{"formula": "trirutile-type nickel antimonate", "xc": "r2SCAN+U", "mass density [g cm⁻³]": 6.58, "energy relative to competing phases [meV/atom]": -163}
{"formula": "ZnPt3O6", "sg": "Cmmm", "xc": "r2SCAN+U", "mass density [g cm⁻³]": 11.06}
{"formula": "Hf2As3Se", "sg": "P4mm", "xc": "r2SCAN+rVV10", "mass density [g cm⁻³]": 9.65, "energy relative to competing phases [meV/atom]": 56, "E_coh [eV per atom]": 5.20, "density of states at the Fermi energy [per eV per atom]": 0.17}
{"formula": "hexagonal C40 titanium disilicide", "measured": "TiSi2 (orthorhombic, pseudo-tetragonal): density 3.85 g/cm³ (X-ray density)", "xc": "r²SCAN", "mass density [g cm⁻³]": 4.12, "energy relative to competing phases [meV/atom]": 38, "E_coh [eV per atom]": 5.18, "density of states at the Fermi energy [per eV per atom]": 0.39}
{"formula": "O8 Sr1 Ta3", "sg": "Amm2", "xc": "r²SCAN", "mass density [g cm⁻³]": 7.91, "energy relative to competing phases [meV/atom]": 79, "E_coh [eV per atom]": 7.15, "density of states at the Fermi energy [per eV per atom]": 0.09}
{"formula": "fluorite TiO2", "sg": "Fm-3m", "measured": "TiO2 (phase not stated): density 4.2 g/cm³ (300 K); TiO2 (rutile, P42/mnm): cohesive energy 6.6 eV per atom", "xc": "r²SCAN", "mass density [g cm⁻³]": 4.82, "energy relative to competing phases [meV/atom]": 284, "E_coh [eV per atom]": 6.50}
{"formula": "Co1 Te2 Tl1", "sg": "P3̄m1", "xc": "r²SCAN", "mass density [g cm⁻³]": 8.37, "energy relative to competing phases [meV/atom]": 58, "E_coh [eV per atom]": 3.01, "density of states at the Fermi energy [per eV per atom]": 0.29}
{"formula": "Cu6 Pd1 Pt1", "sg": "Fm3̄m", "xc": "r²SCAN", "mass density [g cm⁻³]": 11.39, "energy relative to competing phases [meV/atom]": -4, "E_coh [eV per atom]": 4.28, "density of states at the Fermi energy [per eV per atom]": 0.38}